According to r2SCAN meta-GGA, an In atom (bonded to 5 O; 3.79 Å from the defect) at interstitial H (charge +1; as a hydroxyl; nearest metals Ga at 2.4 Å, In at 2.6 Å, In at 2.7 Å, In at 2.9 Å and In at 3.1 Å) in In-Ga-O in the amorphous phase (In:Ga at. ratio 3:1) (remark: such values missed their lab check, which had only other elements; a learned potential made the glass) has a ¹¹⁵In quadrupole coupling C_Q (eQV_zz/h) of -122 MHz and a quadrupolar asymmetry parameter ηQ of 0.23.